Computed values

According to PET-MAD-S 1.6 (machine-learned potential), Pt6Ag2B (Fm-3m) has a longitudinal sound speed in the polycrystalline material of 3.780 km s⁻¹, a vt (polycrystal) of 1.603 km s⁻¹ and a θD^el of 218.3 K.
According to PET-OMat-S (machine-learned potential), Al8As3N5 (I-4m2) has a longitudinal sound speed in the polycrystalline material of 7.130 km s⁻¹, a vt (polycrystal) of 3.716 km s⁻¹ and a θD^el of 505.7 K.
At the r2SCAN level, CuAgAl2Se4 (I-4) shows a longitudinal sound speed in the polycrystalline material of 4.486 km s⁻¹, a vt (polycrystal) of 2.219 km s⁻¹ and a θD^el of 260.6 K.
At the r2SCAN level, Y2TaNbO8 (C2) shows a longitudinal sound speed in the polycrystalline material of 6.260 km s⁻¹, a vt (polycrystal) of 3.334 km s⁻¹ and a θD^el of 480.5 K.
At the PBEsol level, KRbNa2Cd2Te4 (C222) shows a longitudinal sound speed in the polycrystalline material of 2.482 km s⁻¹, a vt (polycrystal) of 1.242 km s⁻¹ and a θD^el of 129.2 K.
According to PBEsol, La3LuCo4Si4 (I4mm) (remark: doubtful: it relaxed to a cell whose proportions differ from the given one's by over 8%) has a longitudinal sound speed in the polycrystalline material of 4.059 km s⁻¹, a vt (polycrystal) of 2.263 km s⁻¹ and a θD^el of 284.6 K.
According to PBEsol, BaSnPbO3 (Cc) has a longitudinal sound speed in the polycrystalline material of 2.910 km s⁻¹, a vt (polycrystal) of 1.620 km s⁻¹ and a θD^el of 195.2 K.
According to PBEsol, Pb3Zn2SeSTe3 (Cm) has a longitudinal sound speed in the polycrystalline material of 2.370 km s⁻¹, a vt (polycrystal) of 1.253 km s⁻¹ and a θD^el of 133.6 K.
According to PBEsol, W2VC2Si (Amm2) has a longitudinal sound speed in the polycrystalline material of 6.182 km s⁻¹, a vt (polycrystal) of 3.224 km s⁻¹ and a θD^el of 473.6 K.
At the PBEsol level, TaNbW8Mo2 (Cm) (remark: doubtful: it relaxed to a cell whose proportions differ from the given one's by over 8%) shows a longitudinal sound speed in the polycrystalline material of 5.303 km s⁻¹, a vt (polycrystal) of 2.835 km s⁻¹ and a θD^el of 375.1 K.
At the PBEsol level, BeMg2CdTe4 (Cm) shows a longitudinal sound speed in the polycrystalline material of 3.663 km s⁻¹, a vt (polycrystal) of 1.836 km s⁻¹ and a θD^el of 196.5 K.
At the MACE-MPA-0 (machine-learned potential) level, AlNbO4 (F-43m) shows a longitudinal sound speed in the polycrystalline material of 7.066 km s⁻¹, a vt (polycrystal) of 2.880 km s⁻¹ and a θD^el of 334.7 K.
According to PBEsol, Mn2FeZn (P4/mmm) has a longitudinal sound speed in the polycrystalline material of 5.944 km s⁻¹, a vt (polycrystal) of 3.317 km s⁻¹ and a θD^el of 484.8 K.
At the PBEsol level, NbTiSiGe3 (C2) shows a longitudinal sound speed in the polycrystalline material of 6.451 km s⁻¹, a vt (polycrystal) of 3.927 km s⁻¹ and a θD^el of 520.5 K.
At the HSE06 level, Cu3SbS4 (P-43m) shows a longitudinal sound speed in the polycrystalline material of 4.886 km s⁻¹, a vt (polycrystal) of 2.553 km s⁻¹ and a θD^el of 315.1 K.
At the PBEsol level, BaCaPd4Zn4 (Cmmm) shows a longitudinal sound speed in the polycrystalline material of 3.779 km s⁻¹, a vt (polycrystal) of 1.618 km s⁻¹ and a θD^el of 202.5 K.
According to PET-OMAD-S (machine-learned potential), HfZr3C (Pm-3m) has a longitudinal sound speed in the polycrystalline material of 4.974 km s⁻¹, a vt (polycrystal) of 2.657 km s⁻¹ and a θD^el of 331.4 K.
According to PET-OMat-S (machine-learned potential), TaMoNiAl (F-43m) has a longitudinal sound speed in the polycrystalline material of 5.235 km s⁻¹, a vt (polycrystal) of 2.626 km s⁻¹ and a θD^el of 356.3 K.
At the PET-OMat-S (machine-learned potential) level, ZrPtGe (F-43m) shows a longitudinal sound speed in the polycrystalline material of 4.663 km s⁻¹, a vt (polycrystal) of 2.381 km s⁻¹ and a θD^el of 293.1 K.
At the PET-MAD-S 1.6 (machine-learned potential) level, KSrHgBi (F-43m) shows a longitudinal sound speed in the polycrystalline material of 2.641 km s⁻¹, a vt (polycrystal) of 1.548 km s⁻¹ and a θD^el of 156.2 K.
According to PBEsol, Cu2InBSe4 (I-4) has a longitudinal sound speed in the polycrystalline material of 4.516 km s⁻¹, a vt (polycrystal) of 2.308 km s⁻¹ and a θD^el of 282.7 K.
At the r2SCAN level, Gd4P3Sb (Cmmm) shows a longitudinal sound speed in the polycrystalline material of 4.639 km s⁻¹, a vt (polycrystal) of 2.765 km s⁻¹ and a θD^el of 310.2 K.
According to PET-OMat-S (machine-learned potential), LiNbRhGa (F-43m) has a longitudinal sound speed in the polycrystalline material of 5.593 km s⁻¹, a vt (polycrystal) of 3.067 km s⁻¹ and a θD^el of 417.6 K.
According to PET-OMat-S (machine-learned potential), Cr3W5 (Im-3m) has a longitudinal sound speed in the polycrystalline material of 5.342 km s⁻¹, a vt (polycrystal) of 2.867 km s⁻¹ and a θD^el of 390.5 K.
According to PET-OMat-S (machine-learned potential), LiZrIrSn (F-43m) has a longitudinal sound speed in the polycrystalline material of 4.838 km s⁻¹, a vt (polycrystal) of 2.684 km s⁻¹ and a θD^el of 345.6 K.
At the PBEsol level, Rb2ZnF6 (Fm-3m) shows a longitudinal sound speed in the polycrystalline material of 2.653 km s⁻¹, a vt (polycrystal) of 1.287 km s⁻¹ and a θD^el of 168.5 K.
At the PET-OMat-S (machine-learned potential) level, SrLaNi4 (F-43m) shows a longitudinal sound speed in the polycrystalline material of 4.019 km s⁻¹, a vt (polycrystal) of 1.897 km s⁻¹ and a θD^el of 248.8 K.
At the PBEsol level, BaCaZnSn (F-43m) shows a longitudinal sound speed in the polycrystalline material of 3.497 km s⁻¹, a vt (polycrystal) of 2.041 km s⁻¹ and a θD^el of 216.3 K.
At the PBEsol level, Ba2Ag2IBr5 (Cm) shows a longitudinal sound speed in the polycrystalline material of 2.617 km s⁻¹, a vt (polycrystal) of 1.283 km s⁻¹ and a θD^el of 132.9 K.
According to PET-OMat-S (machine-learned potential), LiTaOsSn (F-43m) has a longitudinal sound speed in the polycrystalline material of 4.730 km s⁻¹, a vt (polycrystal) of 2.536 km s⁻¹ and a θD^el of 334.3 K.
At the PBEsol level, SrMgPdSnGe (C2221) shows a longitudinal sound speed in the polycrystalline material of 4.092 km s⁻¹, a vt (polycrystal) of 2.144 km s⁻¹ and a θD^el of 253.1 K.
At the PBEsol level, Sc4TeSe5 (C2) shows a longitudinal sound speed in the polycrystalline material of 4.681 km s⁻¹, a vt (polycrystal) of 2.429 km s⁻¹ and a θD^el of 278.9 K.